DFT results

PBEsol+SOC predicts that monoclinic Ni3Sn4 (#12) has a phonon energy below which half of the resistivity at 77 K lies of 14 meV.
DFT-r2SCAN predicts that trigonal Mg4CdS5 (#156) (T = 300 K) has a median speed (heat carriers along the best direction) of 2.1 km/s and a median lifetime (heat carriers along the best direction) of 14 ps.
DFT-r2SCAN predicts that Sc3O3(PO4) (R3m) (remark: has imaginary modes; without LO-TO splitting) has a highest zone-center phonon frequency of 1049 cm-1.
DFT-r2SCAN predicts that orthorhombic CaRh2O4 (#62) has a mean on site force constant (Ca) of 132 N/m, a mean on site force constant (Rh) of 472 N/m and a mean on site force constant (O) of 229 N/m.
r2SCAN+SOC predicts that electron transport in triclinic ReTe2 (#2) (remark: The undoped crystal's own electrons and holes change the coefficient by 10 μV/K or more up to 10¹⁹ per cm³ at 600 K and up to 10²⁰ at 900 K, and the second set's often at heavier doping and lower temperature too. Those values, of which some even have their sign reversed, hang on the gap, and on giving electrons and holes the same relaxation time. r2SCAN usually makes a gap too narrow. HSE06 gives these bands a gap of 0.81 eV) has a Seebeck coefficient at 900 K (doping 1e+18 per cm³) of 113 μV/K, a Seebeck coefficient at 900 K (doping 1e+19 per cm³) of 19 μV/K, a Seebeck coefficient at 900 K (doping 1e+20 per cm³) of -284 μV/K and a Seebeck coefficient at 900 K (doping 1e+21 per cm³) of -141 μV/K.
DFT-r2SCAN gives triclinic Cd2B2O5 (#2) a nearest neighbours (B–O) of 1.35 Å and a nearest neighbours (Cd–O) of 2.20 Å.
r2SCAN+rVV10 and r2SCAN predicts that chalcopyrite LiGaTe2 (#122) has an elastic constant (C11) of 44.5 GPa, an elastic constant (C12) of 20.5 GPa, an elastic constant (C13) of 27.8 GPa, an elastic constant (C33) of 44.3 GPa, an elastic constant (C44) of 21.8 GPa and an elastic constant (C66) of 15.2 GPa.
DFT-r2SCAN predicts that rhombohedral BaAl2O(BO3)2 (#155) has a compliances at 0 K (S11 + S12) of 5.93 1/TPa, a compliances at 0 K (S13) of -3.43 1/TPa and a compliances at 0 K (S33) of 12.5 1/TPa.